[r²SCAN] MgCdTe2 (R3m): r2SCAN-BTE κl ∥ a at 300 K = 6.79 W m-1 K-1, BTE-calculated b-direction phonon thermal conductivity κph at 300 K in r2SCAN = 6.79 W m-1 K-1, lattice thermal conductivity along [001] at 300 K obtained by solving the BTE with r2SCAN force constants = 5.67 W m-1 K-1, MFP below which phonons contribute 50% of κ_lat at 300 K (r²SCAN, BTE) = 108.0 nm, Tr(κL)/3 of the isotopically pure material at 300 K (BTE, r2SCAN functional) = 6.57 W m-1 K-1, 4-phonon to total scattering rate ratio for heat-carrying modes (phonon BTE, r2SCAN, 300 K) = 22.0 %
[HSE06] Sr3BO3As (P63/mmc): computed direct gap Eg^dir = 2.96 eV